orthorhombic ordered ScTe₀.₇₅Se₀.₂₅ (space group Cmmm) | DFT (r2SCAN) | scandium 3d density of states at the Fermi energy per eV per scandium atom 1.11 | tellurium 5s density of states at the Fermi energy per eV per tellurium atom 0.005 | tellurium 5p density of states at the Fermi energy per eV per tellurium atom 0.059 | selenium 4p density of states at the Fermi energy per eV per selenium atom 0.023
tetragonal Cu3 Ni1 S4 (space group I4̄2m) | DFT (r2SCAN) | copper 3d density of states at the Fermi energy per eV per copper atom 0.54 | nickel 3d density of states at the Fermi energy per eV per nickel atom 0.94 | sulfur 3p density of states at the Fermi energy per eV per sulfur atom 0.75
tetragonal Au1 Pd1 Si2 Sr1 (space group I4̄m2) | DFT (r2SCAN) | strontium 4d density of states at the Fermi energy per eV per strontium atom 0.42 | palladium 4d density of states at the Fermi energy per eV per palladium atom 0.32 | gold 5d density of states at the Fermi energy per eV per gold atom 0.14 | silicon 3p density of states at the Fermi energy per eV per silicon atom 0.44
hexagonal Cu2 Hf3 Pt1 Zn3 (space group P6̄2m) | DFT (r2SCAN) | hafnium 5d density of states at the Fermi energy per eV per hafnium atom 1.21 | platinum 5d density of states at the Fermi energy per eV per platinum atom 0.25 | copper 3d density of states at the Fermi energy per eV per copper atom 0.15 | zinc 3d density of states at the Fermi energy per eV per zinc atom 0.015
monoclinic B4 Rh5 Ru1 (space group C2/m) | DFT (r2SCAN) | ruthenium 4d density of states at the Fermi energy per eV per ruthenium atom 0.83 | rhodium 4d density of states at the Fermi energy per eV per rhodium atom 0.84 | boron 2p density of states at the Fermi energy per eV per boron atom 0.092
monoclinic La4 P1 S2 Te1 (space group P2/m) | r2SCAN+rVV10 | lanthanum 5d density of states at the Fermi energy per eV per lanthanum atom 0.64 | lanthanum 4f density of states at the Fermi energy per eV per lanthanum atom 0.13 | phosphorus 3p density of states at the Fermi energy per eV per phosphorus atom 0.070 | tellurium 5s density of states at the Fermi energy per eV per tellurium atom 0.001 | tellurium 5p density of states at the Fermi energy per eV per tellurium atom 0.077 | sulfur 3p density of states at the Fermi energy per eV per sulfur atom 0.048
tetragonal Rh2 Sc1 Y1 (space group P4/mmm) | DFT (r2SCAN) | yttrium 4d density of states at the Fermi energy per eV per yttrium atom 0.23 | scandium 3d density of states at the Fermi energy per eV per scandium atom 0.26 | rhodium 4d density of states at the Fermi energy per eV per rhodium atom 0.31
orthorhombic Sb2 Te1 (space group Cmcm) | r2SCAN+rVV10 | antimony 5s density of states at the Fermi energy per eV per antimony atom 0.058 | antimony 5p density of states at the Fermi energy per eV per antimony atom 0.39 | tellurium 5s density of states at the Fermi energy per eV per tellurium atom 0.035 | tellurium 5p density of states at the Fermi energy per eV per tellurium atom 0.47
cubic Al4 Hf1 Nb1 (space group F4̄3m) | DFT (r2SCAN) | hafnium 5d density of states at the Fermi energy per eV per hafnium atom 0.68 | niobium 4d density of states at the Fermi energy per eV per niobium atom 0.63 | aluminum 3p density of states at the Fermi energy per eV per aluminum atom 0.10
Ca3Pd3Ga8 (space group C2/m) | DFT (r2SCAN) | calcium 3d density of states at the Fermi energy per eV per calcium atom 0.25 | palladium 4d density of states at the Fermi energy per eV per palladium atom 0.17 | gallium 4s density of states at the Fermi energy per eV per gallium atom 0.046 | gallium 4p density of states at the Fermi energy per eV per gallium atom 0.28
tetragonal Ag2 Se4 Ta1 (space group P4̄2m) | r2SCAN+rVV10 | silver 4d density of states at the Fermi energy per eV per silver atom 0.43 | tantalum 5d density of states at the Fermi energy per eV per tantalum atom 0.16 | selenium 4p density of states at the Fermi energy per eV per selenium atom 1.10
tetragonal Ag1 Mg3 Ni2 (space group P4/mmm) | DFT (r2SCAN) | nickel 3d density of states at the Fermi energy per eV per nickel atom 0.36 | silver 4d density of states at the Fermi energy per eV per silver atom 0.029
YCrIn5 (space group P4/mmm) | DFT (r2SCAN) | yttrium 4d density of states at the Fermi energy per eV per yttrium atom 0.42 | chromium 3d density of states at the Fermi energy per eV per chromium atom 0.50 | indium 5s density of states at the Fermi energy per eV per indium atom 0.074 | indium 5p density of states at the Fermi energy per eV per indium atom 0.24
rhombohedral Ca1 N1 Sr1 (space group R3m) | r2SCAN+rVV10 | strontium 4d density of states at the Fermi energy per eV per strontium atom 0.27 | calcium 3d density of states at the Fermi energy per eV per calcium atom 0.16 | nitrogen 2p density of states at the Fermi energy per eV per nitrogen atom 0.10
LiPbMnCl6 (space group P-31c) | r2SCAN+U | lead 6s density of states at the Fermi energy per eV per lead atom 0.052 | lead 6p density of states at the Fermi energy per eV per lead atom 0.052 | manganese 3d density of states at the Fermi energy per eV per manganese atom 1.02 | chlorine 3p density of states at the Fermi energy per eV per chlorine atom 0.38
rhombohedral Au2 Ir1 Mg4 (space group R3̄m) | DFT (r2SCAN) | iridium 5d density of states at the Fermi energy per eV per iridium atom 0.46 | gold 5d density of states at the Fermi energy per eV per gold atom 0.037